DFT results

According to PET-OMat-S (machine-learned potential), CaIrZn2 (Cmcm, orthorhombic) has an elastic-constant Debye temperature TD of 219.9 K.

According to GGA-PBEsol, LaYAgZn (P4mm, tetragonal) has an elastic-constant Debye temperature TD of 215.4 K.

According to GGA-PBEsol, TiNb3Ga2 (Cmmm, orthorhombic) has an elastic-constant Debye temperature TD of 361.0 K.

At the PET-OMat-S (machine-learned potential) level, Al2Mo3W2 (R-3m) shows an elastic-constant Debye temperature TD of 363.2 K.

According to GGA-PBEsol, RbNaCuSb (P21/m, monoclinic) has an elastic-constant Debye temperature TD of 162.5 K.

At the MACE-MPA-0 (machine-learned potential) level, Fe3Co6NiPd5 (Cm, monoclinic) shows an elastic-constant Debye temperature TD of 387.1 K.

According to PET-MAD-S 1.6 (machine-learned potential), GaB2As2Sb (Imm2) has an elastic-constant Debye temperature TD of 441.6 K.

At the GGA-PBEsol level, InMnGaF6 (P312, trigonal) shows an elastic-constant Debye temperature TD of 224.3 K.

According to GGA-PBEsol, Cu2SiS3 (Imm2, orthorhombic) has an elastic-constant Debye temperature TD of 392.4 K.

According to MACE-MPA-0 (machine-learned potential), BaCaZn4O6 (C2/m, monoclinic) has an elastic-constant Debye temperature TD of 429.6 K.

According to GGA-PBEsol, Y2Ta2C3 (C2/m, monoclinic) has an elastic-constant Debye temperature TD of 475.6 K.

According to GGA-PBEsol, Cs2MoOCl5 (I4mm) has an elastic-constant Debye temperature TD of 140.0 K.

At the MACE-MPA-0 (machine-learned potential) level, Li2PdZnO4 (P2/m, monoclinic) shows an elastic-constant Debye temperature TD of 415.9 K.

At the GGA-PBEsol level, Sc5AsTe5 (C2/m, monoclinic) shows an elastic-constant Debye temperature TD of 296.8 K.

At the PET-MAD-S 1.6 (machine-learned potential) level, LaY3Lu2N6 (C2) shows an elastic-constant Debye temperature TD of 513.9 K.

At the MACE-MPA-0 (machine-learned potential) level, Pt2Co4Ni3IrAl10 (Cm, monoclinic) shows an elastic-constant Debye temperature TD of 400.5 K.